Computed values

At the r2SCAN+rVV10//rev-vdW-DF2 level, the reaction AlCpCl* → AlCl* + (Cp)* on Al-terminated θ-CuAl2(001) (remark: this method puts whole depositions too far uphill) shows a reaction energy (each species adsorbed separately) of 0.16 eV. At the r2SCAN+rVV10 level, wz-GaN:Ca,Si with 8.33% Ca and 8.33% Si as percentages of all cation sites ((0001) film at +2% biaxial strain, one quasi-random Ga40Ca4Si4N48 cell, single domain) (remark: this method missed its lab check) shows a piezoelectric constant d33,f of a clamped film (along its normal) of 3.66 pm/V. At the PBE0-D3(BJ)//ωB97X-D3(BJ) level, the gas-phase dissociative ionization e⁻ + FeCl → Fe⁺ + Cl + 2 e⁻ (remark: not checked against measurements; a ground state's spin is unsure) shows a thermochemical threshold energy at 0 K of 11.35 eV. According to PBEsol + non-self-consistent spin-orbit coupling on rescaled r2SCAN geometries, a substrate-free layer, 0.77 nm thick, parallel to the (100) plane of iridium (Ir) (Fm-3m, No. 225) (4 atomic layers, with 6.7 Cl atoms/nm² adsorbed in an ordered layer on the top face, 300 K, current along [011]) (remark: not checked against measurements) has a ballistic conductance per width (Fermi level shifted by -0.2 eV) of 12.9 G₀/nm, a ballistic conductance per width (Fermi level shifted by -0.1 eV) of 13.0 G₀/nm, a ballistic conductance per width (Fermi level shifted by +0.1 eV) of 12.5 G₀/nm and a ballistic conductance per width (Fermi level shifted by +0.2 eV) of 11.0 G₀/nm. At the HSE06 level, a Ge vacancy near the interface of pseudomorphic Si$_{0.75}$Ge$_{0.25}$ on Si(001) (7.6 Å into the Si0.75Ge0.25 from interface 1, at a site bonded to 2 Ge + 2 Si) (remark: one site in one model; one charge is only metastable; this method missed its lab check) shows a transition level above valence band of Si (+1/0) of 0.15 eV and a transition level below conduction band of Si (+1/0) of 0.97 eV. At the transition-state theory with Eckart tunneling on r2SCAN-D4//ωB97X-D3(BJ) level, the gas-phase silylation Ti(CH3)Cl3 + Si2H6 → Ti(SiH3)Cl3 + SiH3CH3 (remark: not checked against measurements; a lower saddle may exist) shows a log10 of the rate constant in cm³ molecule⁻¹ s⁻¹ (100 °C, high-pressure limit) of -35.1, a log10 of the rate constant in cm³ molecule⁻¹ s⁻¹ (200 °C, high-pressure limit) of -31.0, a log10 of the rate constant in cm³ molecule⁻¹ s⁻¹ (300 °C, high-pressure limit) of -28.2 and a log10 of the rate constant in cm³ molecule⁻¹ s⁻¹ (400 °C, high-pressure limit) of -26.3. According to HSE06 on r2SCAN geometries, a Zn atom (neighbours O at 1.90, 1.92 and 1.92 Å; nearest metal In at 2.73 Å; 1.96 Å from the defect) at an O vacancy (charge +1; the missing O was bonded to 2 In and 2 Zn; nearest metals Zn at 2.0 Å, In at 2.0 Å, In at 2.1 Å, Zn at 2.2 Å and Zn at 3.1 Å) in amorphous oxide with a metal composition of In:Ga:Zn = 5:1:6 (remark: not checked against measurements; a learned potential made the glass; it may ionize in a larger cell; the isotropic part lacks core polarization; this form is never the stable one in HSE06) has an isotropic ⁶⁷Zn hyperfine coupling of 162 MHz, a principal ⁶⁷Zn hyperfine value (smallest in size) of 152 MHz, a principal ⁶⁷Zn hyperfine value (middle in size) of 153 MHz and a principal ⁶⁷Zn hyperfine value (largest in size) of 181 MHz. At the r2SCAN+rVV10 + harmonic transition-state theory on rescaled rev-vdW-DF2 geometries and vibrations level, outward C diffusion at CoSi$_2$(110) (Co/Si termination) (1.2 C atoms/nm², from its most stable site 2.15 to 4.3 Å deep to that up to 2.15 Å deep) (remark: not checked against measurements; metastable, as a structure with a displaced host atom lies lower; a lower route may have been missed; a lower minimum on the inner side makes the barrier from there higher) shows a log10 of the rate constant in s⁻¹ (200 °C) of 7.4, a log10 of the rate constant in s⁻¹ (300 °C) of 8.4 and a log10 of the rate constant in s⁻¹ (400 °C) of 9.2. According to r2SCAN ΔSCF on r2SCAN+rVV10 geometries, a Ru atom (bonded to 7 C) of gaseous tricarbonyl(2,3-dimethylbutadiene)ruthenium (Ru(dmbd)(CO)3) (isolated molecule) (remark: its lab check passed, but lacked some of these elements; its calibration, in a metal, may not carry over; less sure for a transition metal in a compound) has a core-level Ru 3d5/2 binding energy (from the vacuum level, calibrated to one measured line) of 287.40 eV. According to r2SCAN, an Hf atom inserted into amorphous Ti$_{37}$Al$_{27}$C$_{36}$ (relaxed from the largest voids, mean over sites) (remark: a learned potential made the glass) has a magnetic moment of Hf (at rest) of 0.0 μB and a distance from Hf to its nearest atom (at rest) of 2.19 Å. At the HSE06 ΔSCF on r2SCAN+rVV10 geometries level, a surface N atom (bonded to H and Si, and to Hf of the adsorbate; 0.8 Å below the adsorbate-free surface's top heavy atom) beside the adsorbed product of the step N-H* + Hf(NMe2)4 → N-Hf(NMe2)3* + HNMe2 on amorphous Si$_3$N$_4$ slab terminated by NH$_2$ (4.3 nm⁻²) and NH (4.3 nm⁻²) (coverage 0.86 per nm²) (remark: its lab check passed, but had no case like this; one small patch, and a learned potential made the glass; the surface is metastable, as it has a lower form; the product may have lower forms) shows a core-level N 1s binding energy (from the vacuum level of the adsorbate-free surface, calibrated to one measured line) of 401.15 eV and a core-level N 1s binding-energy shift (relative to the substrate's own line) of 0.07 eV. At the r2SCAN+rVV10 level, w-GaN:(Zn,O) with Zn substituting 4.17% of cations and O substituting 4.17% of anions (stress-free, one quasi-random Ga46Zn2N46O2 cell, lowest unconstrained path found for polarization reversal in 48 formula units) (remark: not checked against measurements) shows a switching barrier of 117.9 meV per formula unit.